Computed values

| Formula | Space group | Method | Formation energy from the elements [eV atom⁻¹] |
|---|---|---|---|
| TlCeAuSe$_{3}$ | Cmcm, No. 63 | r²SCAN+rVV10 | -1.08 |
| MnN$_{2}$F$_{4}$ | C2/m, No. 12 | r²SCAN+U+rVV10 | -1.66 |
| Th$_{4}$Ge$_{3}$N$_{2}$ | C2/m, No. 12 | DFT (r2SCAN) | -1.24 |
| CaLaMg$_{2}$Au$_{4}$ | P4/mmm, No. 123 | DFT (r2SCAN) | -0.70 |
| C$_{11}$H$_{13}$F$_{3}$O$_{7}$ | P2$_{1}$, No. 4 | r²SCAN+rVV10 | -0.68 |
| HfTiSnC | P6$_{3}$mc, No. 186 | DFT (r2SCAN) | -0.80 |
| Eu$_{3}$SbBr$_{3}$ | Pm$\bar{3}$m, No. 221 | r²SCAN+rVV10 | -1.94 |
| YbCuW$_{2}$O$_{8}$ | P2/c, No. 13 | DFT (r2SCAN) | -2.39 |